Calculated properties

At the SG4 level, Ge₄RuP₄ (space group P1) shows a theoretical band gap of 1.01 eV.
At the vdW-DF-C09 level, Pt3Ni2Cd (space group P4/mmm) (remark: doubtful: it includes the strain energy of another functional's geometry) shows a ΔEf of -0.15 eV atom⁻¹.